DFT results

We ran HSE06 on BaCuPb2 [Cmcm] and found that its density of states within about 0.2 eV of the Fermi energy is 0.373 states/eV per atom.

When UCoGa5 [P4/mmm] is calculated with BEEF-vdW, the density of states within about 0.2 eV of the Fermi energy is 0.705 states/eV per atom.

We ran AM05 on Co3Pd2Ge3 [P3m1] and found that its density of states within about 0.2 eV of the Fermi energy is 0.807 states/eV per atom, its near-E_F spin polarization is -12.68 % and its largest local magnetic moment (spin contribution) is 1.165 μB.

When Sr4CaZn [P4/mmm] (-1.2% equibiaxial strain in (001)) is calculated with PBEsol, the density of states within about 0.2 eV of the Fermi energy is 1.113 states/eV per atom, the strain energy is 0.917 meV per atom and the mean in-plane stress (negative in compression) is -0.338 GPa.